Computed values

Th3Rh2B2C3 [I4/mmm] by r²SCAN → volume 15.3 Å³/atom